## Sc2MgMnC [P4/mmm]
r2SCAN results
3d-projected local density of states at the Fermi level per eV per scandium atom: 0.87
3d-projected local density of states at the Fermi level per eV per manganese atom: 0.54
2p-projected local density of states at the Fermi level per eV per carbon atom: 0.082

## SrMgP$_2$O$_7$ (strontium magnesium diphosphate) [P2$_1$/c]
r2SCAN results
mean atoms-in-molecules (AIM) basin volume for Sr: 16.9 Å3
mean atoms-in-molecules (AIM) basin volume for Mg: 5.0 Å3
mean atoms-in-molecules (AIM) basin volume for P: 2.7 Å3
mean atoms-in-molecules (AIM) basin volume for O: 16.0 Å3

## RhPdSb [P4/nmm]
r2SCAN results
remark: elastically unstable
C$_{11}$: 198 GPa
C$_{12}$: 114 GPa
C$_{13}$: 116 GPa
C$_{33}$: 255 GPa
C$_{44}$: -21.5 GPa
C$_{66}$: 65.7 GPa

## CuBa$_2$IO$_6$ [I4/mmm]
r2SCAN results
real relative permittivity (n² − k²) at 633 nm: 2.9
imaginary part of the dielectric function at 633 nm: 4.6